Compound; Space group; System; Theory; Result
trigonal RhCo2; P-3m1, No. 164; -; DFT (PBEsol); "D(E) averaged from about 0.2 eV below to about 0.2 eV above EF 1.289 states/eV per atom; ⟨vF⟩ 3.120 10⁵ m/s; spin polarization near the Fermi level -27.38 %; largest local spin magnetic moment μ_spin 1.745 Bohr magnetons; directionally averaged bare plasma frequency 6.735 eV; ab-plane unscreened plasma frequency 7.097 eV"
hexagonal TiCuSb; P63/mmc, No. 194; same cell size and shape as TiCuBi; DFT (PBEsol); "D(E) averaged from about 0.2 eV below to about 0.2 eV above EF 0.992 states/eV per atom; spin polarization near the Fermi level 3.76 %; largest local spin magnetic moment μ_spin 0.571 Bohr magnetons"
trigonal PbGe2; P-3m1, No. 164; -; DFT (PBE); D(E) averaged from about 0.2 eV below to about 0.2 eV above EF 0.169 states/eV per atom
NbRuB; P-62m; +3% uniaxial strain along [11-20]; RPBE; D(E) averaged from about 0.2 eV below to about 0.2 eV above EF 0.667 states/eV per atom